formula  space group  case  functional  result
Ni3In5Sn3Sb  Amm2  -  PBEsol  mass per unit volume 7.770 g/cm³; average nearest-neighbor distance ⟨dNN⟩ 2.660 Å; lattice parameter along the a axis 4.438 Å; b-axis lattice constant 8.988 Å; c-axis lattice parameter 13.16 Å; avg. NN distance at the Ni site (8 neighbors) 2.698 Å
GaAlN2  P3m1  +2% [1-100] uniaxial strain  AM05  calculated energy band gap 2.54 eV
K2PbSnCl6  P4/mmm  -  PBE  volume per atom 35.7 A^3/atom
ZrSiGe2  P-4m2  -  PBE  N(E) within ~0.2 eV of EF 0.538 states/eV per atom; average band velocity magnitude at EF 2.928 10⁵ m/s